Simulation summary

## BaFe2S3 in Cmcm, -1.5% uniaxial strain along [100]
GGA-PBE results
remark: doubtful
N(E) within ~0.4 eV of EF: 0.668 states/eV per atom
strain energy: 1.088 meV/atom
applied uniaxial stress (σ > 0 for tension): -1.033 GPa

## V3WSi8 in Immm
r²SCAN results
N(E) within ~0.4 eV of EF: 0.354 states/eV per atom

## MnCoNi2 in Pmmm, +1.5% biaxial strain in the (010) plane, other dimensions held
GGA-PBEsol results
N(E) within ~0.4 eV of EF: 1.274 states/eV per atom
max. atomic spin moment ms: 2.974 μ_B
⟨σ∥⟩ (tension positive): 5.862 GPa

## InSb in Pmmn
r²SCAN results
remark: doubtful
N(E) within ~0.4 eV of EF: 0.537 states/eV per atom